Computed values

With DFT-r2SCAN, we obtain for an In atom (bonded to 6 O; 3.05 Å from the defect) at interstitial H (charge +1; as a hydroxyl; nearest metals In at 2.5 Å, In at 2.5 Å, In at 3.0 Å, In at 3.0 Å and In at 3.0 Å) in a-InGaZnO (In:Ga:Zn = 5:1:3) (remark: not checked against measurements; a learned potential made the glass; without the cell's charged background, about 0.2 eV higher per unit of positive charge; with the core hole its sign may differ) an initial-state In 1s core-level binding energy shift relative to the In average in the defect-free film of -0.30 eV and an initial-state indium 1s core-electron binding energy minus that of the same atom without the defect of 0.12 eV.
Calculations on the gas-phase reaction As(iBu)Cl2 → AsCl2 + iBu with r2SCAN-D4//PBE0-D3(BJ) yield a BDE_298 of 233.5 kJ mol⁻¹.
Calculations on a 4-atom iridium nucleus on the clean RuAl(110) surface (unreacted with the surface) with RPBE (remark: the same calculation in r2SCAN+rVV10 missed its lab check; a larger cell may hold a lower, longer shape) yield an energy of the heaped or upright form less the flat-lying form of 1.14 eV.
Calculations on the Ti vacancy (V_Ti) in Ti5Si3 (No. 193) (Ti sublattice, 4d sites) with RPBE + dilute-defect thermodynamics (remark: not checked against measurements) yield an E_f,eff (low T, stoichiometric composition) of 2.51 eV.
Calculations on the reaction BH3(g) → BH2* + H* (dissociative adsorption) at the two atoms of one dimer (bare Si and bare Si) on clean Si(001)-(2×1) with one As substituted at the closest like top-layer site that is not bonded to the reaction site (cell cross-section 2.36 nm² parallel to the surface) with RPBE//r2SCAN+rVV10 (remark: r2SCAN+rVV10 missed its lab check on barriers) yield an activation energy with respect to the adsorbed reactant of 0.06 eV, a transition-state energy relative to the separated reactants of -1.62 eV and a reverse activation energy of 0.06 eV.
With r2SCAN + T-matrix and Boltzmann transport, we obtain for Zn on Si's site in zinc-blende GeSi (F-43m) (ordered model, charge -2, no free-carrier scattering, 1e20 defects/cm³) (remark: this method missed its lab check on dopants that give free carriers; the real, disordered material conducts heat much less well) a κ_lat at room temperature with boundary scattering (L = 20 nm) of 7.95 W/m·K, a κ_lat at room temperature with boundary scattering (L = 100 nm) of 16.7 W/m·K and a κ_lat at room temperature with boundary scattering (L = 1000 nm) of 32.4 W/m·K.
With PBE0-D4//rev-vdW-DF2, we obtain for solid Ga(dmap)2(Me) (molecular crystal, sp. gr. P-1, Z(primitive) = 2) (remark: the same calculation in rev-vdW-DF2 missed its lab check on differences between like compounds; melting and decomposition are ignored; this method overstates metal-organics' vapor pressures, on average over tenfold) a log10(p_vap/Pa) at 25 °C of 0.8, a log10(p_vap/Pa) at 50 °C of 2.1, a log10(p_vap/Pa) at 100 °C of 4.0, a log10(p_vap/Pa) at 150 °C of 5.5 and a T_sub(P_vap = 1 Torr) of 324 K.
With DFT-HSE06, we obtain for substitutional Al on the Hf site (Al_Hf) in HfZrO4 (No. 7) (polar orthorhombic phase, Hf and Zr in alternate (001) planes, charge +1, spin 1, about C1 symmetry, nucleus: Al with 5 O at 1.84 to 1.94 Å, part of the defect, 1.94 Å from the atom with the most spin) (remark: a lower, rearranged state exists) a quadrupole coupling constant CQ(²⁷Al) of 4.60 MHz, a η of 0.61, a N↑ − N↓ in the atom's Voronoi cell of -0.009 electrons, a s contribution to the site's PAW-sphere spin magnetisation of -0.004 electrons, a local p-channel spin population (PAW-sphere projection) of -0.006 electrons and a d-projected spin magnetization within the atom's PAW sphere of -0.001 electrons.